Computed values

crystal	space group	case	functional	remark	result	measured
In3PSb2	I4/mmm, no. 139	+0.8% uniaxial strain along [001]	PBE	-	volume 26.7 Å³ per atom	-
NiMo	P4/mmm	-	PBE	-	elastic stiffness coefficient c13 192.6 GPa; elastic stiffness coefficient c33 298.8 GPa; elastic stiffness coefficient c44 141.5 GPa; direction-averaged Drude plasma frequency 6.768 eV; ab-plane unscreened plasma frequency 7.223 eV; ωp ∥ c 5.751 eV	-
MnP-type PdGe	Pnma, no. 62	-0.75% uniaxial strain along [001]	r2SCAN+rVV10	doubtful: the k-mesh, or the interpolation on it, may be too coarse	electronic DOS in a window of about ±0.2 eV centered on the Fermi energy 0.234 states/eV per atom	-
CsRbAu2O4	Amm2, no. 38	-	LDA	doubtful: it relaxed to a cell whose proportions differ from the given one's by over 8%	volume 20.6 Å³ per atom	-
W2Mo2S3Se5	Cm, no. 8	-1% biaxial strain in the (100) plane	PBE+D3(BJ)	-	directionally averaged hole effective mass (harmonic mean) 0.886 m_e; E_strain 3.144 meV/atom; direction-averaged in-plane stress σip (positive for tension) -2.583 GPa	-
SiO2	Fddd, no. 70	+1% uniaxial strain along [100], other dimensions held	PBE	-	directionally averaged hole effective mass (harmonic mean) 2.323 m_e; E_strain 0.723 meV/atom; uniaxial tensile stress (negative in compression) 1.662 GPa	-
GaAl2P2As	Imm2	+4.5% shear strain between [001] and [100]	PBE0@PBE	-	calculated smallest direct gap 2.888 eV	-
CoNiCu	P3m1	-	PBE	-	length of lattice vector a 2.503 Å; lattice parameter c 6.211 Å; volumetric mass density 8.925 g/cm^3; mean nearest-neighbour distance 2.473 Å; min. Co–1NN distance 2.458 Å; largest Co–ligand distance in the first coordination shell 2.563 Å	-
cubic perovskite BaTiO3	-	+2% uniaxial strain along [001]	HSE06	-	calculated band gap 3.03 eV	unstrained BaTiO3 (Pm-3m): band gap = 3.41 eV (thermal gap from high-temperature equilibrium conductivity (above 600 C), conductivity minimum vs PO2)
CrTi2HfN4	P2/m	+0.8% biaxial strain in the (001) plane	LDA	-	largest Cr–ligand distance in the first coordination shell 2.112 Å; strain component in the direction normal to (001) -0.644 %	-
La2MnN2Cl2	I4/mmm, no. 139	-	PBEsol	-	volume 17.3 Å³ per atom	-
WMo5	C2/m, no. 12	+2% biaxial strain in the (100) plane	r²SCAN	-	largest W–ligand distance in the first coordination shell 2.788 Å; strain component in the direction normal to (100) -1.674 %	-
GeSiO4	P21/c, no. 14	+2% uniaxial strain along [001]	PET-OMAD-S+D3(BJ) (machine-learned potential)	-	volume 8.6 Å³ per atom	-
BaRu2P2	I4/mmm, no. 139	-	PBEsol	-	electronic DOS in a window of about ±0.2 eV centered on the Fermi energy 0.323 states/eV per atom	-
FeS	P63/mmc	-	PBEsol	-	electronic DOS in a window of about ±0.2 eV centered on the Fermi energy 1.000 states/eV per atom; mean Fermi speed 2.795 10⁵ m/s	-
In3GaSe3S	P3m1, no. 156	+3% biaxial strain in the (0001) plane, other dimensions held	PBE+D3(BJ)	-	E_strain 13.42 meV/atom; direction-averaged in-plane stress σip (positive for tension) 2.402 GPa	-